Computed values

Crystal & Symmetry & Method & Electron-phonon coupling strength \\
\hline
La3Mg & Pm-3m & linear response in PBEsol & 1.35 \\
HfHg & P4/nmm & linear response in PBEsol & 0.81 \\